Relaxed structures from a DFT study of the gas-phase ligand exchange Mo(CH2CHCH2)4 + BH3 → MoH(CH2CHCH2)3 + BH2CH2CHCH2

They can include metastable forms and fragments. Learned potentials proposed many of the starting structures.

The products' complex (1 B, 12 C, 23 H and 1 Mo atoms, singlet), relaxed in ωB97X-D3(BJ):
37
pbc="F F F"
Mo 0.67 -0.208 0.337
C 2.726 -1.17 0.741
H 3.025 -0.971 1.771
H 3.513 -0.983 0.003
C 1.796 -2.184 0.432
H 1.865 -2.708 -0.522
C 0.61 -2.346 1.176
H 0.605 -2.254 2.261
H -0.148 -3.021 0.768
C -0.237 -1.056 -1.569
H -1.03 -0.373 -1.875
H -0.507 -2.117 -1.596
C 1.103 -0.705 -1.849
H 1.86 -1.472 -2.021
C 1.53 0.615 -1.629
H 2.593 0.851 -1.712
H 0.849 1.447 -1.831
C -2.914 0.218 -0.238
H -2.844 -0.696 -0.846
H -3.729 0.059 0.49
C -3.263 1.389 -1.113
H -3.461 2.334 -0.588
C -3.298 1.386 -2.45
H -3.113 0.471 -3.025
H -3.525 2.293 -3.019
C 1.922 1.639 0.923
H 2.952 1.313 1.066
H 1.811 2.54 0.314
C 0.936 1.403 1.904
H 0.066 2.06 1.923
C 0.87 0.187 2.607
H 1.771 -0.305 2.975
H -0.024 0.017 3.214
B -1.578 0.558 0.593
H -0.636 1.06 -0.15
H -1.777 1.28 1.542
H -0.991 -0.553 0.992

An intermediate (1 B, 12 C, 23 H and 1 Mo atoms, singlet), relaxed in ωB97X-D3(BJ):
37
pbc="F F F"
Mo -0.121 -0.347 0.185
C -0.755 -0.519 -1.99
H -0.796 0.5 -2.379
H -0.234 -1.24 -2.629
C -1.819 -1.024 -1.206
H -2.035 -2.093 -1.226
C -2.412 -0.257 -0.19
H -2.596 0.808 -0.332
H -3.095 -0.76 0.498
C 1.319 -0.13 1.962
H 2.351 0.159 1.737
H 1.24 -0.994 2.624
C 0.355 0.898 1.996
H 0.627 1.916 1.712
C -1.02 0.591 2.083
H -1.378 -0.202 2.739
H -1.719 1.418 1.932
C 2.071 0.23 -1.091
H 2.795 -0.317 -0.488
H 1.876 -0.143 -2.098
C 1.745 1.511 -0.753
H 2.125 1.893 0.201
C 0.927 2.455 -1.549
H 0.839 2.113 -2.592
H 1.383 3.456 -1.543
C 1.243 -2.256 -0.067
H 1.61 -2.507 -1.066
H 2.009 -2.146 0.698
C -0.06 -2.642 0.253
H -0.641 -3.14 -0.523
C -0.708 -2.162 1.419
H -0.188 -2.157 2.377
H -1.777 -2.378 1.505
B -0.49 2.472 -0.751
H -0.69 1.286 -0.258
H -1.487 2.55 -1.441
H -0.496 3.159 0.25
